DFT results

With DFT (r2SCAN), we obtain for rhombohedral TaB<sub>6</sub> in No. 166 (no spin) an energy of formation of -0.2 eV per atom. With DFT (r2SCAN), we obtain for triclinic MnAl<sub>2</sub>Sn in No. 1 an energy of formation of -0.1 eV per atom. Calculations on orthorhombic FeScTaO<sub>5</sub> in No. 61 with r²SCAN+U yield an energy of formation of -3.0 eV per atom. With DFT (r2SCAN), we obtain for triclinic Cu<sub>2</sub>HfO<sub>3</sub> in No. 2 an energy of formation of -2.1 eV per atom. Calculations on Cu2RuWO6 in P1 with DFT (r2SCAN) yield an energy of formation of -1.4 eV per atom. Calculations on trigonal ordered Ba<sub>0.4</sub>Sr<sub>0.6</sub>O in No. 164 with DFT (r2SCAN) yield an energy of formation of -2.9 eV per atom. With DFT (r2SCAN), we obtain for orthorhombic Li<sub>2</sub>MgMn<sub>2</sub>O<sub>6</sub> in No. 20 an energy of formation of -2.3 eV per atom. With DFT (r2SCAN), we obtain for tetragonal RbTi<sub>2</sub>As<sub>2</sub> in No. 139 an energy of formation of -0.8 eV per atom. With DFT (r2SCAN), we obtain for triclinic CaNb<sub>2</sub>S<sub>6</sub> in No. 2 an energy of formation of -1.3 eV per atom. With r²SCAN+rVV10, we obtain for monoclinic FeSe (iron selenide) in No. 13 an energy of formation of -0.4 eV per atom. Experimentally, FeSe (phase not stated) has a formation enthalpy of -16.5 kcal/mol (298 K, precipitated). Calculations on trigonal ordered MoTe<sub>1.5</sub>Se<sub>0.5</sub> in No. 156 with r²SCAN+rVV10 yield an energy of formation of -0.4 eV per atom. Calculations on tetragonal TiGeMoO<sub>6</sub> in No. 113 with hybrid DFT (HSE06) yield an energy of formation of -2.2 eV per atom. With DFT (r2SCAN), we obtain for orthorhombic SrRu<sub>2</sub>S<sub>5</sub> in No. 36 an energy of formation of -1.1 eV per atom. With r²SCAN+rVV10, we obtain for monoclinic Cu<sub>2</sub>CTe<sub>3</sub> in No. 11 an energy of formation of 0.0 eV per atom. With DFT (r2SCAN), we obtain for rhombohedral SrSn<sub>2</sub>Sb<sub>2</sub>As<sub>2</sub> in No. 166 an energy of formation of -0.5 eV per atom. With DFT (PBEsol), we obtain for rhombohedral Bi (bismuth) in No. 167 an energy of formation of 0.0 eV per atom. With r²SCAN+U+rVV10, we obtain for orthorhombic Fe<sub>2</sub>O(AsF<sub>6</sub>)<sub>4</sub>F in No. 26 an energy of formation of -2.2 eV per atom. Calculations on tetragonal CdSnSb<sub>2</sub> in No. 122 with r²SCAN+rVV10 yield an energy of formation of -0.1 eV per atom. With DFT (r2SCAN), we obtain for trigonal Li<sub>4</sub>CaSeI<sub>4</sub> in No. 156 an energy of formation of -1.5 eV per atom. With DFT (PBEsol), we obtain for fluorite-type CoSi2 in Fm-3m an energy of formation of -0.6 eV per atom. Experimentally, it has a formation enthalpy of -102.9 kJ/mol. Calculations on tetragonal Cu<sub>4</sub>Bi<sub>2</sub>O in No. 139 with r²SCAN+rVV10 yield an energy of formation of 0.0 eV per atom. Calculations on orthorhombic Zn<sub>4</sub>PF<sub>5</sub> in No. 63 with r²SCAN+rVV10 yield an energy of formation of -2.0 eV per atom. With r²SCAN+rVV10, we obtain for rhombohedral BaIn<sub>2</sub>Sn<sub>2</sub>As<sub>2</sub> in No. 166 an energy of formation of -0.6 eV per atom. Calculations on triclinic Sr<sub>2</sub>MoOS<sub>3</sub> in No. 1 with DFT (r2SCAN) yield an energy of formation of -2.0 eV per atom. With r²SCAN+rVV10, we obtain for La2Zn3P4 in P-3m1 an energy of formation of -1.0 eV per atom. Calculations on Na3Mn2P3 in P21 with DFT (r2SCAN) yield an energy of formation of -0.6 eV per atom. With DFT (r2SCAN), we obtain for triclinic WCu<sub>3</sub> in No. 2 an energy of formation of 0.0 eV per atom. With DFT (r2SCAN), we obtain for cubic LaCmAu<sub>2</sub> in No. 225 an energy of formation of -0.8 eV per atom. With r²SCAN+rVV10, we obtain for orthorhombic Y<sub>2</sub>Te<sub>2</sub>S in No. 62 an energy of formation of -1.9 eV per atom. With DFT (r2SCAN), we obtain for KTmAgO2 in P21/m an energy of formation of -2.4 eV per atom. Calculations on tetragonal Ta<sub>2</sub>RhZn in No. 129 with DFT (r2SCAN) yield an energy of formation of -0.4 eV per atom. With r²SCAN+rVV10, we obtain for Th5CdAs4 in R-3m an energy of formation of -1.2 eV per atom.